compound; case; method; remark; result
vitreous CaMgSi2O6; one H2O molecule; r2SCAN+rVV10; "not checked against measurements; a learned potential made the glass; for the intact gas, which may also react with the glass"; "ΔE_sol (free gas → lowest-energy site, negative if exothermic, median over 5 cells) -1.28 eV; dissolution energy at the most favorable site including zero-point energy (referenced to the free gas, negative for binding, median across 5 cells) -1.18 eV"
amorphous organosilicate dielectric (SiCOH) containing one -CH3 group per silicon atom (simulated as Si22C22O33H66); one Kr atom; PBE0-D3(BJ) on r2SCAN+rVV10 geometries; "not checked against measurements; the glass is a bond-switching model"; ΔE_sol (free gas → lowest-energy site, negative if exothermic, median over 5 cells) -0.19 eV
vitreous GeSe; one H2 molecule; PBE0-D3(BJ) on r2SCAN+rVV10 geometries; "not checked against measurements; a learned potential made the glass"; ΔE_sol (free gas → lowest-energy site, negative if exothermic, median over 5 cells) -0.07 eV
amorphous ZnSnO3; one Ne atom; r2SCAN on r2SCAN+rVV10 geometries; "not checked against measurements; a learned potential made the glass; in some cells the energy may include a settling of the glass, or a lower site may be missing"; ΔE_sol (free gas → lowest-energy site, negative if exothermic, median over 3 cells) 0.61 eV
amorphous hydrogenated silicon with 10 at.% hydrogen content (simulated as H12Si108); one Kr atom; PBE0-D3(BJ) on r2SCAN+rVV10 geometries; "not checked against measurements; a learned potential made the glass"; ΔE_sol (free gas → lowest-energy site, negative if exothermic, median over 5 cells) 0.08 eV
a-SiO2 with OH:Si = 1:6 (Si36O75H6 cell); one NO molecule; r2SCAN on r2SCAN+rVV10 geometries; "not checked against measurements; the glass is a bond-switching model; the search can miss sites where the gas takes an electron or reacts"; ΔE_sol (free gas → lowest-energy site, negative if exothermic, median over 5 cells) -0.14 eV
amorphous Hf2Si2O5N2; one N2 molecule; r2SCAN+rVV10; "not checked against measurements; a learned potential made the glass"; "ΔE_sol (free gas → lowest-energy site, negative if exothermic, median over 5 cells) 0.04 eV; dissolution energy at the most favorable site including zero-point energy (referenced to the free gas, negative for binding, median across 5 cells) 0.10 eV"
vitreous InGaZnO4; one Kr atom; r2SCAN on r2SCAN+rVV10 geometries; "not checked against measurements; a learned potential made the glass; in some cells the energy may include a settling of the glass"; ΔE_sol (free gas → lowest-energy site, negative if exothermic, median over 5 cells) 2.10 eV
vitreous Sc2O3; one triplet O2 molecule; r2SCAN+rVV10; "not checked against measurements; a learned potential made the glass; the search can miss sites where the gas takes an electron or reacts; in some cells the gas is partly an ion, which semilocal DFT favours, or some of the gas's spin passes to the glass"; "ΔE_sol (free gas → lowest-energy site, negative if exothermic, median over 5 cells) 1.32 eV; dissolution energy at the most favorable site including zero-point energy (referenced to the free gas, negative for binding, median across 5 cells) 1.38 eV"
vitreous La2Si2O7; one H2 molecule; r2SCAN+rVV10; "not checked against measurements; a learned potential made the glass"; "ΔE_sol (free gas → lowest-energy site, negative if exothermic, median over 5 cells) -0.09 eV; dissolution energy at the most favorable site including zero-point energy (referenced to the free gas, negative for binding, median across 5 cells) 0.03 eV"
vitreous Ta3N5; one triplet O2 molecule; r2SCAN+rVV10; "not checked against measurements; a learned potential made the glass; the search can miss sites where the gas takes an electron or reacts; for the intact gas, which may also react with the glass; in some cells the gas is partly an ion, which semilocal DFT favours, or some of the gas's spin passes to the glass"; "ΔE_sol (free gas → lowest-energy site, negative if exothermic, median over 5 cells) 0.56 eV; dissolution energy at the most favorable site including zero-point energy (referenced to the free gas, negative for binding, median across 5 cells) 0.61 eV"